Simulation summary

We ran DFT-r2SCAN on sodium hexachloropalladate(IV) (Na₂PdCl₆) (space group P2₁/c, No. 14) and found that its ⟨q_Bader⟩(Na) is 0.90 e, its ⟨q_Bader⟩(Pd) is 1.04 e and its ⟨q_Bader⟩(Cl) is -0.47 e.

When MoO(P₂O₇) (space group Pnma, No. 62) is calculated with DFT-r2SCAN, the ⟨q_Bader⟩(Mo) is 2.95 e, the ⟨q_Bader⟩(P) is 3.90 e and the ⟨q_Bader⟩(O) is -1.34 e.

We ran r2SCAN+rVV10 on Zr₂SbSe₂ (space group R3̄m, No. 166) and found that its ⟨q_Bader⟩(Zr) is 1.77 e, its ⟨q_Bader⟩(Sb) is -1.46 e and its ⟨q_Bader⟩(Se) is -1.04 e.

We ran r2SCAN+rVV10 on Rb₃ZrS₃ (space group C2/m, No. 12) and found that its ⟨q_Bader⟩(Rb) is 0.80 e, its ⟨q_Bader⟩(Zr) is 1.73 e and its ⟨q_Bader⟩(S) is -1.38 e.

When C₁₉H₁₆AuClN₂ (space group Cc, No. 9) is calculated with r2SCAN+rVV10, the ⟨q_Bader⟩(N) is -1.31 e, the ⟨q_Bader⟩(H) is 0.07 e, the ⟨q_Bader⟩(Au) is 0.22 e, the ⟨q_Bader⟩(C) is 0.10 e and the ⟨q_Bader⟩(Cl) is -0.60 e.

We ran DFT-r2SCAN on Sr₃Au₃Sn (space group C2/m, No. 12) and found that its ⟨q_Bader⟩(Sr) is 1.37 e, its ⟨q_Bader⟩(Au) is -1.30 e and its ⟨q_Bader⟩(Sn) is -0.21 e.

We ran DFT-r2SCAN on MoRhP₂ (space group P6₃/mmc, No. 194) and found that its ⟨q_Bader⟩(Mo) is 0.91 e, its ⟨q_Bader⟩(Rh) is -0.01 e and its ⟨q_Bader⟩(P) is -0.45 e.

When NaH₂AsO₄·H₂O (space group P2₁/m, No. 11) is calculated with r2SCAN+rVV10, the ⟨q_Bader⟩(Na) is 0.90 e, the ⟨q_Bader⟩(H) is 0.64 e, the ⟨q_Bader⟩(As) is 2.81 e and the ⟨q_Bader⟩(O) is -1.25 e.

We ran DFT-r2SCAN on Sr₂LaSbO₆ (space group R3̄, No. 148) and found that its ⟨q_Bader⟩(Sr) is 1.62 e, its ⟨q_Bader⟩(La) is 2.11 e, its ⟨q_Bader⟩(Sb) is 3.03 e and its ⟨q_Bader⟩(O) is -1.40 e.

When HfZrFeNi (space group F4̄3m, No. 216) is calculated with DFT-r2SCAN, the ⟨q_Bader⟩(Hf) is 1.29 e, the ⟨q_Bader⟩(Zr) is 1.35 e, the ⟨q_Bader⟩(Fe) is -1.28 e and the ⟨q_Bader⟩(Ni) is -1.36 e.

When BaPd₂Al (space group Pmmn, No. 59) is calculated with DFT-r2SCAN, the ⟨q_Bader⟩(Ba) is 1.26 e, the ⟨q_Bader⟩(Pd) is -1.36 e and the ⟨q_Bader⟩(Al) is 1.46 e.

We ran r2SCAN+rVV10 on Tl₂Hg₃Br₈ (space group C2/m, No. 12) and found that its ⟨q_Bader⟩(Tl) is 0.72 e, its ⟨q_Bader⟩(Hg) is 0.71 e and its ⟨q_Bader⟩(Br) is -0.45 e.

We ran DFT-r2SCAN on Ni₃IrGa₂ (space group P2/m, No. 10) and found that its ⟨q_Bader⟩(Ni) is -0.09 e, its ⟨q_Bader⟩(Ir) is -0.61 e and its ⟨q_Bader⟩(Ga) is 0.44 e.

When ThCr₂B₆ (space group Immm, No. 71) is calculated with DFT-r2SCAN, the ⟨q_Bader⟩(Th) is 1.79 e, the ⟨q_Bader⟩(Cr) is 0.91 e and the ⟨q_Bader⟩(B) is -0.60 e.

When Sc6Mg2C (space group Fm-3m) is calculated with DFT-r2SCAN, the ⟨q_Bader⟩(Sc) is 1.02 e, the ⟨q_Bader⟩(Mg) is -1.37 e and the ⟨q_Bader⟩(C) is -2.67 e.

When Ru₂ZnB (space group Cmcm, No. 63) is calculated with DFT-r2SCAN, the ⟨q_Bader⟩(Ru) is -0.12 e, the ⟨q_Bader⟩(Zn) is 0.30 e and the ⟨q_Bader⟩(B) is -0.06 e.

When Zr5TaGe4 (space group P4/m) is calculated with DFT-r2SCAN, the ⟨q_Bader⟩(Zr) is 1.21 e, the ⟨q_Bader⟩(Ta) is 0.18 e and the ⟨q_Bader⟩(Ge) is -1.56 e.

When C₁₁H₁₃N₂O₂PS (space group P1̄, No. 2) is calculated with r2SCAN+rVV10, the ⟨q_Bader⟩(C) is 0.25 e, the ⟨q_Bader⟩(H) is 0.06 e, the ⟨q_Bader⟩(P) is 3.26 e, the ⟨q_Bader⟩(O) is -1.28 e, the ⟨q_Bader⟩(N) is -1.60 e and the ⟨q_Bader⟩(S) is -1.05 e.

We ran r2SCAN+rVV10 on CeAuI₅ (space group C2/c, No. 15) and found that its ⟨q_Bader⟩(Ce) is 1.81 e, its ⟨q_Bader⟩(Au) is -0.07 e and its ⟨q_Bader⟩(I) is -0.35 e.

When potassium tetraperoxotantalate (K₃Ta(O₂)₄) (space group I4̄2m, No. 121) is calculated with DFT-r2SCAN, the ⟨q_Bader⟩(K) is 0.88 e, the ⟨q_Bader⟩(Ta) is 2.92 e and the ⟨q_Bader⟩(O) is -0.70 e.

When Y₇Ni₂Se₂ (space group Imm2, No. 44) is calculated with DFT-r2SCAN, the ⟨q_Bader⟩(Y) is 1.25 e, the ⟨q_Bader⟩(Ni) is -2.64 e and the ⟨q_Bader⟩(Se) is -1.64 e.

When MgTiNb (space group Cmme, No. 67) is calculated with DFT-r2SCAN, the ⟨q_Bader⟩(Mg) is 0.63 e, the ⟨q_Bader⟩(Ti) is -0.23 e and the ⟨q_Bader⟩(Nb) is -0.40 e.

We ran DFT-r2SCAN on Ti₄NiZn₅ (space group P4/mmm, No. 123) and found that its ⟨q_Bader⟩(Ti) is 1.02 e, its ⟨q_Bader⟩(Ni) is -0.29 e and its ⟨q_Bader⟩(Zn) is -0.76 e.

We ran DFT-r2SCAN on Y4N2SeS2 (space group C2/m) and found that its ⟨q_Bader⟩(Y) is 2.00 e, its ⟨q_Bader⟩(N) is -1.85 e, its ⟨q_Bader⟩(Se) is -1.39 e and its ⟨q_Bader⟩(S) is -1.45 e.